Computed values

According to r2SCAN meta-GGA, a Zn atom (neighbours O at 1.92, 1.98, 2.05 and 2.17 Å; nearest metal Ga at 2.82 Å; 2.34 Å from the defect) at an O vacancy holding one H (charge 0; as H on metal; the missing O was bonded to 1 Ga and 2 Zn; nearest metals Ga at 1.6 Å, Zn at 1.7 Å, Zn at 2.3 Å, Ga at 3.2 Å and Ga at 3.4 Å) in amorphous Ga-Zn mixed oxide with a molar Ga-to-Zn ratio of 1:1 (remark: a learned potential made the glass; this form is never the stable one in HSE06) has a s-channel spin population in the atom's projector augmented-wave sphere of -0.001 electrons, an atomic p spin population (PAW sphere) of 0.000 electrons and a d contribution to the atomic spin moment inside the PAW sphere of 0.004 electrons. According to r2SCAN-D4/SMD//B3LYP-D4, the aqueous cleavage of the Si-N bond of Si(NH2)3-N(CH3)2 (a cluster model of SiCN) by HF2⁻ (3 further explicit waters, etchant at 1 mol/L, associative path) (remark: this method missed its lab check; the change with temperature is unreliable; ωB97M-V's Si-N barriers are far below those from measured etch rates) has a decadic logarithm of the Eyring–Polanyi rate per bond in s⁻¹ at 80 °C with etchant at 1 mol dm⁻³ of 8.8. At the ωB97M-V//r2SCAN+rVV10 level, MeSH adsorbed on amorphous Al2O3 with 7.2 OH per nm² (intact molecule, surface coverage 0.90 nm^-2) (remark: not checked against measurements; one small patch, and a learned potential made the glass; the surface is metastable, as it has a lower form) shows an adsorption energy, negative when adsorption is favourable of -0.80 eV. At the r2SCAN+rVV10 level, gaseous In(NMe2)3 shows a dimer formation energy from two monomers per dimer, negative if bound of -2.11 eV. According to r2SCAN meta-GGA, Gaᵢ in hexagonal GaN (total spin moment of 0 μB in the +3 charge state and 1 μB in the +2 charge state) (remark: such barriers missed their lab check, and real ones can be far lower) has a classical barrier for hole capture at charge state +2 (configuration-coordinate diagram) of 0.18 eV. At the r2SCAN meta-GGA level, hydrogen interstitial defect in a-In-Zn-O, In/Zn = 1/2 (156-atom model no. 4) (remark: a learned potential made the glass; not checked against measurements) shows a site-averaged energy over all O sites above the lowest-energy form found, q = +1 of 0.71 eV and a σ(E) across all O sites at charge +1 of 0.31 eV. According to RPBE on rescaled rev-vdW-DF2 geometries, one indium atom incorporated in delta-phase Ni₂Si at the nickel lattice site 0.7 Å below the (100) surface terminated by nickel (indium atom shifts off its nominal site on relaxing, crystal axes b < a < c) (remark: the same calculation in rev-vdW-DF2 missed its lab check on pure metals; reference state: a host atom moved far off its site) has an E_segr from a like site at 3.8 Å depth to this site (negative if exothermic) of -2.52 eV. At the HSE06 on r2SCAN geometries level, a Zn atom (neighbours O at 1.91, 1.95 and 2.09 Å; H at 1.67 Å; nearest metal Zn at 2.91 Å; 1.67 Å from the defect) at interstitial H (charge -1; as H on metal; nearest metals Zn at 1.7 Å, In at 2.0 Å, Zn at 3.0 Å, In at 3.0 Å and Zn at 3.5 Å) in amorphous indium gallium zinc oxide with an atomic ratio of In:Ga:Zn = 2:1:3 (remark: such values missed their lab check; a learned potential made the glass; usually not the lowest form at this charge) shows a ⁶⁷Zn quadrupolar coupling constant C_Q of -20.4 MHz and a η_Q of 0.44. According to LAK on r2SCAN geometries, an O atom (bonded to 1 In and 2 Ga at 1.82 to 2.24 Å) in amorphous In-Ga-Zn oxide (In:Ga:Zn = 1:2:1) (defect-free, quenched sample 4) (remark: such values missed their lab check; a learned potential made the glass) has a ¹⁷O NMR quadrupolar coupling parameter C_Q of 5.29 MHz. At the DD-PBE0 on HSE06 geometries level, the Cuᵢ-Al_Si complex in alpha-quartz SiO₂ (charge +1, spin 1/2, about C1 symmetry, nucleus: Cu with 3 O at 1.86 to 1.99 Å, part of the defect and with the most spin) (remark: not checked against measurements) shows a copper-63 quadrupolar coupling constant of 86.5 MHz. At the HSE06 hybrid DFT level, Siᵢ in 4H-SiC (4H polytype, charge +3, spin 1/2, about C3v symmetry, nucleus: C with 5 Si at 1.83 to 2.06 Å, 1.83 Å from the atom with the most spin, mean of 3 alike) (remark: this charge is never the stable one) shows an A_iso(¹³C) of 16.1 MHz, an anisotropic ¹³C HFC A_aniso (A∥ = A_iso + 2A_aniso) of 4.10 MHz, an integrated spin magnetization in the atom's Voronoi volume of 0.042 electrons, a net s-electron spin within the atom's projector augmented-wave sphere of 0.003 electrons and a PAW-sphere p spin population of the atom of 0.018 electrons. According to HSE06 at r2SCAN's lattice, interstitial H next to interstitial O in monoclinic ZrO2 [P21/c] (charge +1, at a 3-fold site of O, C1 symmetry, local vibrational mode: the highest of 3, mainly a stretch of O-H) has a harmonic wavenumber of 3619 1/cm.